Simulation summary

We ran SevenNet-0 (machine-learned potential) on tetragonal HfNbRu2Mo4 (P4/mmm, no. 123) and found that its Voigt–Reuss–Hill shear modulus is 21.58 GPa, its VRH-averaged elastic modulus E is 62.79 GPa, its elastic modulus C11 is 278.2 GPa, its elastic modulus C12 is 188.7 GPa, its elastic modulus C13 is 224.8 GPa and its elastic modulus C33 is 244.0 GPa.
We ran MACE-MPA-0 (machine-learned potential) on Zn2InSc3O8 (R-3m) and found that its Voigt–Reuss–Hill shear modulus is 64.08 GPa, its VRH-averaged elastic modulus E is 168.2 GPa, its elastic modulus C11 is 251.6 GPa, its elastic modulus C12 is 109.5 GPa, its elastic modulus C13 is 95.03 GPa and its elastic modulus C33 is 243.9 GPa.
We ran SevenNet-l3i5 (machine-learned potential) on Cr3WMo2N6 (Cm) and found that its Voigt–Reuss–Hill shear modulus is 125.5 GPa and its VRH-averaged elastic modulus E is 325.5 GPa.
When Nb3W3PtAl (R3) is calculated with SevenNet-l3i5 (machine-learned potential), the Voigt–Reuss–Hill shear modulus is 67.36 GPa, the VRH-averaged elastic modulus E is 181.9 GPa, the elastic modulus C11 is 286.1 GPa, the elastic modulus C12 is 150.2 GPa, the elastic modulus C13 is 168.7 GPa and the elastic modulus C33 is 274.1 GPa.
When hexagonal Pt6GeSi2 (P-6, no. 174) is calculated with PET-OMAD-S (machine-learned potential), the Voigt–Reuss–Hill shear modulus is 45.65 GPa, the VRH-averaged elastic modulus E is 128.0 GPa, the elastic modulus C11 is 283.9 GPa, the elastic modulus C12 is 228.0 GPa, the elastic modulus C13 is 181.4 GPa and the elastic modulus C33 is 238.4 GPa.
When monoclinic ordered Cs1.5K0.5AgAs (Pm, no. 6) is calculated with PET-OMat-S (machine-learned potential), the Voigt–Reuss–Hill shear modulus is 5.67 GPa, the VRH-averaged elastic modulus E is 14.86 GPa, the Poisson's ratio (Voigt–Reuss–Hill average) is 0.310, the aggregate compressional wave velocity VP is 2.139 km s⁻¹, the transverse acoustic velocity vT in polycrystalline form is 1.123 km s⁻¹ and the Debye characteristic temperature from elastic data is 112.2 K.
We ran PET-OMat-S (machine-learned potential) on monoclinic Ti4Pt3RuSi8 (Pm, no. 6) and found that its Voigt–Reuss–Hill shear modulus is 42.71 GPa and its VRH-averaged elastic modulus E is 115.8 GPa.
We ran GGA-PBEsol on tetragonal Sc2AlN3 (I-4m2, no. 119) and found that its Voigt–Reuss–Hill shear modulus is 53.21 GPa, its VRH-averaged elastic modulus E is 143.9 GPa, its elastic modulus C11 is 271.3 GPa, its elastic modulus C12 is 73.00 GPa and its elastic modulus C13 is 141.6 GPa.